* reaction Cu(hfac)(cod)* → Cu(cyclo[CH2CH2CHCHCH2CHCHCH])(hfac)* + H* on Al-terminated θ-CuAl2(001) precovered with 21.9 Cu per nm², 1.83 nm² cell, cod: 1,5-cyclooctadiene, hfac: hexafluoroacetylacetonate: harmonic transition-state theory on r²SCAN+rVV10//rev-vdW-DF2 (remark: the same calculation in rev-vdW-DF2 missed its lab check on clean surfaces' barriers; the surface itself rearranges; the layer rearranges into a lower form than its reference; an adsorbed state may be short-lived; it may split as it lands; the barrier may be far too high, as the path may not begin at the reactant's lowest pose; counts from the reactant's rearranged layer; the top may be too high, as its layer is in a higher form than the reactant's; the layer is metastable; may be too fast, as any rise to the separated fragments isn't counted) log10 of the forward rate constant in s⁻¹ at 200 °C 5.5, log10 of the forward rate constant in s⁻¹ at 300 °C 6.7, log10 of the forward rate constant in s⁻¹ at 400 °C 7.6
* vitreous GeSe, reaction Ge-Ge + H2S → Ge-SH + H-Ge of one molecule with one Ge-Ge bond, at one 2.5 Å bond picked for a low product and as typical, with the attacked Ge bonded to 3 Se and 1 Ge, and the leaving Ge to 4 Ge at angles of 82°, 107° and 112° to the bond: PBE0-D3(BJ) on r²SCAN+rVV10 geometries (remark: the same calculation in r2SCAN+rVV10 missed its lab check on reaction energies; a learned potential made the glass) energy change on reaction, starting from the free gas and the gas-free glass (negative when favoured) 0.15 eV
* wurtzite AlN (space group P63mc), Zn on Al's site next to Zr on Al's site, charge +1, spin 1/2, about Cs symmetry, nucleus: Zr with 5 N at 2.03 to 2.93 Å, part of the defect, 4.98 Å from the atom with the most spin: HSE06 ⁹¹Zr nuclear quadrupole coupling constant (NQCC) -15.1 MHz, asymmetry of the EFG tensor 0.48, net spin within the atom's Voronoi cell 0.004 electrons, l = 0 projected spin population in the atom's PAW sphere 0.001 electrons, p-projected spin magnetization within the atom's PAW sphere 0.001 electrons, Nd↑ − Nd↓ in the atom's PAW sphere 0.002 electrons
* 3C-SiC(001) 2×1 covered by H, neutral N atom on Si's site, 1.52 nm² slab cell: RPBE//r²SCAN+rVV10 (remark: r2SCAN+rVV10 missed its lab check; includes a rearrangement of the surface; the dopant has lost some of that site's bonds) layer-9-to-top-layer segregation energy, negative values favour segregation -3.10 eV, segregation energy to the 3rd atomic layer from the 9th, between the dimer rows (negative = energetically favored) 0.11 eV, ΔE(9→3) under a dimer row, negative when favorable -0.72 eV
* V_N–H complex near the SiO2/polar GaN interface, 1.3 Å into the GaN from its (0001) gallium-face interface with SiO2 (interface 1): HSE06 (remark: one site in one model; its depth differs with its charge) net spin magnetic moment in charge state +2 0.00 μ_B, d(H–Ga), shortest bond of the H atom, q = +2 1.523 Å, intrinsic atomic orbital (IAO) partial charge of H in charge state +2 -0.07 e
* amorphous phase of In-Ga-Zn-O with 1:3:2 cation stoichiometry, O atom (bonded to 1 In, 1 Ga and 2 Zn; 3.07 Å from the defect) at an O vacancy (charge +2; the missing O was bonded to 1 In, 1 Ga and 2 Zn; nearest metals Ga at 2.0 Å, Zn at 2.1 Å, Zn at 2.5 Å, In at 2.7 Å and Ga at 3.5 Å): r2SCAN (remark: such values missed their lab check; a learned potential made the glass; includes a lasting rearrangement of the glass) ¹⁷O NMR quadrupolar coupling parameter C_Q 2.20 MHz, asymmetry ηQ of the quadrupole coupling tensor 0.87
* V_Ga near the HfO2/GaN(0001) interface, GaN (0001) Ga-face against HfO2, interface 1, 6.1 Å into GaN, site bonded to 4 N: HSE06 (remark: one site in one model; a metastable level; a broken-symmetry spin state; this method missed its lab check) ε_vert(+1→0) − E_VBM(GaN) 1.12 eV, E_relax after vertical transition (+1 → 0) 0.41 eV, ε_vert(0→+1) − E_VBM(GaN) 0.18 eV, E_relax after vertical transition (0 → +1) 0.52 eV, mass-weighted displacement ΔQ between charge states +1 and 0 2.0 amu^½ Å
* reaction Mo(N(CH3)2)4(g) + 2 CH3OH(g) → Mo(s) + 4 HN(CH3)2(g) + 2 HCHO(g): RPBE//rev-vdW-DF2 (remark: this method missed its lab check, putting depositions too far uphill) ΔEel for the reaction 0.00 eV, Gibbs free energy of reaction at 200 °C and 1 bar partial pressure of each gas -2.33 eV, Gibbs free energy of reaction at 300 °C and 1 bar partial pressure of each gas -2.78 eV, Gibbs free energy of reaction at 400 °C and 1 bar partial pressure of each gas -3.22 eV
* hydroxylated alpha-phase Al2O3 (0001) with 15.3 × 10¹⁴ bridging OH groups per cm², C atom (in a molecule with no bond to the surface; bonded to N and 3 C; one of 2 alike) of intact adsorbed W(NtBu)2(NMe2)2, areal coverage of 0.73 per square nanometer: r²SCAN+rVV10 length of the C–N bond 1.44 Å, min. C-C bond distance 1.53 Å, max. C-C bond distance 1.54 Å, Δz above the uppermost heavy atom of the adsorbate-free surface 3.9 Å
* zinc blende GaP, N–Cd defect pair (N_{P}–Cd_{Ga}), most stable configuration of each charge state: HSE06 (remark: not checked against measurements) V_rel (q = -1, EF = VBM) -12.8 Å3, V_rel (q = -1, EF = CBM) -9.7 Å3, slope of defect formation energy vs. (001) biaxial tensile strain, charge state -1, Fermi level at VBM 80 meV/%, dE_f/dε for uniaxial stress ∥ [110] (ε > 0 in tension, q = -1, EF = E_VBM, min. over orientations) 29 meV/%, formation energy change per unit tensile strain under [110] uniaxial stress, highest value over orientations, q = -1, EF at the valence band maximum 49 meV/%
* a-SiO2 with 4.1 surface OH sites per nm², band of the C-H stretch of CH bonded to two C and Hf (5 modes per cell) at the reacting site before the step O-H* + (O)2Hf(C5H5)(NMe2)* → (O)3Hf(C5H5)* + HNMe2 (earlier: HfCp(NMe2)3 binds at O-H and loses NMe2 as HNMe2, then the grafted group loses NMe2 as HNMe2 to another O-H), lateral cell size 1.5 nm²: rev-vdW-DF2 (remark: not checked against measurements; one small patch, and a learned potential made the glass) IR intensity per cell from the dynamic dipole normal to the surface 0.2 km/mol
* zinc blende AlN with Fe on 4.17% of the cation sites, stress-free, one quasi-random Al46Fe2N48 cell: r²SCAN+rVV10 mean Al charge state from Bader partitioning, positive for electron loss 2.49 e, mean Fe charge state from Bader partitioning, positive for electron loss 1.50 e, mean N charge state from Bader partitioning, positive for electron loss -2.45 e